At the DFT-r2SCAN level, Al2Ru3Si4 (Cmcm) shows a net moment of 0.00 μB per atom.